Calculated properties

Mn3Ga2Al2 [C2/m], (100) surface, 12.1 Å film by PBEsol+DMFT -> largest persistent d-electron local moment in the paramagnet 3.451 μB, highest instantaneous on-site magnetic moment of the d electrons 3.603 μB
Co2B [I4/mcm], P substituting for B, 12.5% P by PBEsol+DMFT -> largest persistent d-electron local moment in the paramagnet 0.478 μB, highest instantaneous on-site magnetic moment of the d electrons 1.502 μB
Ba3MnSb2O9 [P-3m1], Sn substituting for Sb, 1 in 4 by PBEsol+DMFT -> largest persistent d-electron local moment in the paramagnet 4.751 μB, highest instantaneous on-site magnetic moment of the d electrons 4.777 μB
Ti2NbMn3 [P4/mmm], neutral Nb vacancy, 24-atom cell by PBEsol+DMFT -> largest persistent d-electron local moment in the paramagnet 1.263 μB, highest instantaneous on-site magnetic moment of the d electrons 2.346 μB
Ru2CoNi [Pmmm] by PBEsol+DMFT -> largest persistent d-electron local moment in the paramagnet 0.529 μB, highest instantaneous on-site magnetic moment of the d electrons 1.575 μB, quasiparticle mass enhancement 1/Z 1.560
Rh3CuAl4 [#47] by PBEsol+DMFT -> largest persistent d-electron local moment in the paramagnet 0.077 μB, highest instantaneous on-site magnetic moment of the d electrons 1.111 μB
theta-Al2Cu, Mn_Cu, dopant: Mn, 25% by PBEsol+DMFT -> largest persistent d-electron local moment in the paramagnet 1.690 μB, highest instantaneous on-site magnetic moment of the d electrons 2.433 μB
MnPd5As [#123], Si_As, 1 out of 4 by PBEsol+DMFT -> largest persistent d-electron local moment in the paramagnet 4.227 μB, highest instantaneous on-site magnetic moment of the d electrons 4.293 μB
FeIr2(1 0 0) slab [#12], film 14.0 angstroms in thickness by PBEsol+DMFT (remark: not the ground state) -> largest persistent d-electron local moment in the paramagnet 1.513 μB, highest instantaneous on-site magnetic moment of the d electrons 2.275 μB, quasiparticle mass enhancement 1/Z 2.142
L12 FePd3 by PBEsol+DMFT -> largest persistent d-electron local moment in the paramagnet 2.988 μB, highest instantaneous on-site magnetic moment of the d electrons 3.098 μB
TiTaGe [I4/mmm] by PBEsol+DMFT -> largest persistent d-electron local moment in the paramagnet 0.110 μB, highest instantaneous on-site magnetic moment of the d electrons 1.627 μB, quasiparticle mass enhancement 1/Z 1.113
CrCo5As [#123], neutral V_As, calculated in a cell of 28 atoms by PBEsol+DMFT -> largest persistent d-electron local moment in the paramagnet 0.659 μB, highest instantaneous on-site magnetic moment of the d electrons 2.313 μB
TiFe2In [P4/mmm] by PBEsol+DMFT -> largest persistent d-electron local moment in the paramagnet 0.546 μB, highest instantaneous on-site magnetic moment of the d electrons 1.796 μB, quasiparticle mass enhancement 1/Z 1.684
Rb2VAs2 [#72] by PBEsol+DMFT -> largest persistent d-electron local moment in the paramagnet 1.033 μB, highest instantaneous on-site magnetic moment of the d electrons 2.045 μB
Ta4Mo2RuCo [#166], neutral V_Ta (next to 1 Co, 4 Mo and 3 Ru), calculated in a cell of 32 atoms by PBEsol+DMFT -> largest persistent d-electron local moment in the paramagnet 0.521 μB, highest instantaneous on-site magnetic moment of the d electrons 1.690 μB
Co7Ga [#225] by PBEsol+DMFT -> largest persistent d-electron local moment in the paramagnet 0.657 μB, highest instantaneous on-site magnetic moment of the d electrons 1.621 μB